Simulation summary

O vacancy with added F near the Al2SiO5/GaN(0001) interface, 0.8 Å into the amorphous Al2SiO5 from interface 1, the Ga face, (0001), of GaN against Al2SiO5
functional: HISS
remark: one site in one model; not checked against measurements
Eb(F) at constant q = +1 (vs. free F atom, Eb > 0 means bound): 6.34 eV
BE w.r.t. free F atom (positive = bound, EF at GaN CB edge): 5.57 eV

•N≡Ga3 dangling bond with an added F, near the interface of SiO2 on polar-face Al0.25Ga0.75N, 1.1 Å into the Al0.25Ga0.75N from interface 2, the N face, (000-1), of Al0.25Ga0.75N against SiO2
functional: r2SCAN
remark: one site in one model; the defect moves or rebonds away from this site; the site was built around H, so may be tight; a lower structure may be missing; the passivant also bonds to other atoms; not checked against measurements
Eb(F) at constant q = +1 (vs. free F atom, Eb > 0 means bound): 1.47 eV

V_O+F near the SiO2/Si0.5Ge0.5(001) interface, with the Si0.5Ge0.5 strained to Si, 0.3 Å into the Si0.5Ge0.5 from interface 1
functional: r2SCAN
remark: one site in one model; not checked against measurements
Eb(F) at constant q = 0 (vs. free F atom, Eb > 0 means bound): 4.46 eV
F binding energy Eb (free-atom reference, EF at the Si0.5Ge0.5 VBM, positive = bound): 4.68 eV
fluorine binding energy referenced to the isolated atom (Fermi energy at the center of the Si0.5Ge0.5 bandgap, positive if favorable): 4.53 eV
BE w.r.t. free F atom (positive = bound, EF at Si0.5Ge0.5 CB edge): 4.73 eV

V_O + F near the HfO2/Si(001) interface, 2.7 Å into the amorphous HfO2 from interface 1, the upper (001) face of Si against HfO2
functional: HSE06
remark: one site in one model; a nearby site is lower; a lower state of another sort isn't counted; a lower structure may be missing; not checked against measurements
F detachment energy to a free atom (electron chemical potential at the Si valence band top, positive if bound): 5.11 eV
binding energy referenced to a single F atom in vacuum (Fermi level midway between the Si VBM and CBM, positive for exothermic binding): 5.68 eV
F binding energy with respect to the isolated atom, Fermi energy at the conduction-band edge of Si (positive if binding is favourable): 6.24 eV

Si dangling bond with two Si back bonds and one O back bond near the Si(001)/HfSiO4 interface after F addition, 0.6 Å into the Si from interface 2, the lower (001) face of Si against HfSiO4
functional: r2SCAN
remark: one site in one model; the site was built around H, so may be tight; a lower structure may be missing; not checked against measurements
Eb(F) at constant q = 0 (vs. free F atom, Eb > 0 means bound): 6.10 eV
F detachment energy to a free atom (electron chemical potential at the Si valence band top, positive if bound): 6.01 eV
binding energy referenced to a single F atom in vacuum (Fermi level midway between the Si VBM and CBM, positive for exothermic binding): 6.10 eV
F binding energy with respect to the isolated atom, Fermi energy at the conduction-band edge of Si (positive if binding is favourable): 6.10 eV

•N≡Ga2Al dangling bond with an added F, near the interface of Si3N4 on polar-face Al0.25Ga0.75N, 1.0 Å into the Al0.25Ga0.75N from interface 2, the N face, (000-1), of Al0.25Ga0.75N against Si3N4
functional: HISS
remark: one site in one model; the defect moves or rebonds away from this site; the site was built around H, so may be tight; a lower structure may be missing; the passivant doesn't stay bonded at the defect; a nearby site is lower; a lower state of another sort isn't counted; its depth differs with its charge; not checked against measurements
F binding energy Eb (free-atom reference, EF at the Al0.25Ga0.75N VBM, positive = bound): 1.23 eV

an N dangling bond (backed by two Si) with added F near the interface of Si3N4 on the polar faces of GaN, 1.8 Å into the amorphous Si3N4 from interface 2, the N face, (000-1), of GaN against Si3N4
functional: HISS
remark: one site in one model; the site was built around H, so may be tight; a lower structure may be missing; the passivant doesn't stay bonded at the defect; the defect moves or rebonds away from this site; not checked against measurements
Eb(F) at constant q = -1 (vs. free F atom, Eb > 0 means bound): 3.30 eV
fluorine binding energy referenced to the isolated atom (Fermi energy at the center of the GaN bandgap, positive if favorable): 3.30 eV
BE w.r.t. free F atom (positive = bound, EF at GaN CB edge): 5.17 eV

an S vacancy with added F near the interface of amorphous SiO2 on monolayer MoS2, 1.5 Å into the monolayer MoS2 from interface 1
functional: HISS
remark: one site in one model; a nearby site is lower; a lower state of another sort isn't counted; includes a wider rearrangement of the stack; not checked against measurements
binding energy (positive if bound) relative to a free F atom, Fermi level at the CBM of monolayer MoS2: 3.52 eV

Si(110)/SiO2 system, Si dangling bond (backed by three Si, a centre of the Pb family) with added F near the interface, 0.9 Å into the Si from interface 2
functional: HSE06
remark: one site in one model; the site was built around H, so may be tight; a lower structure may be missing; not checked against measurements
Eb(F) at constant q = 0 (vs. free F atom, Eb > 0 means bound): 5.29 eV
F detachment energy to a free atom (electron chemical potential at the Si valence band top, positive if bound): 5.13 eV
binding energy referenced to a single F atom in vacuum (Fermi level midway between the Si VBM and CBM, positive for exothermic binding): 5.29 eV
F binding energy with respect to the isolated atom, Fermi energy at the conduction-band edge of Si (positive if binding is favourable): 5.29 eV

F at a regular As–As bond near the interface of Al2O3 on GaAs(001) with an As-terminated surface, 1.0 Å into the GaAs from interface 1, the upper As-terminated (001) face of GaAs against Al2O3
functional: HSE06
remark: one site in one model; the passivant doesn't stay bonded at the defect; the defect moves or rebonds away from this site; includes a wider rearrangement of the stack; not checked against measurements
Eb(F) at constant q = -1 (vs. free F atom, Eb > 0 means bound): 6.08 eV
F binding energy Eb (free-atom reference, EF at the GaAs VBM, positive = bound): 4.55 eV
fluorine binding energy referenced to the isolated atom (Fermi energy at the center of the GaAs bandgap, positive if favorable): 5.17 eV
BE w.r.t. free F atom (positive = bound, EF at GaAs CB edge): 5.80 eV

V_O + F near the interface of m-HfO2(001) on amorphous SiO2, 0.6 Å into the amorphous SiO2 from interface 1
functional: r2SCAN
remark: one site in one model; includes a wider rearrangement of the stack; its depth differs with its charge; not checked against measurements
Eb(F) at constant q = -1 (vs. free F atom, Eb > 0 means bound): 5.81 eV
binding energy (positive if bound) relative to a free F atom (Fermi level at the CBM of monoclinic HfO2): 5.65 eV

V_O with added F near the a-Al2O3/a-SiO2 interface, 2.1 Å into the amorphous Al2O3 from interface 1
functional: HISS
remark: one site in one model; not checked against measurements
Eb(F) at constant q = +1 (vs. free F atom, Eb > 0 means bound): 7.30 eV
Eb(F) at constant q = 0 (vs. free F atom, Eb > 0 means bound): 5.70 eV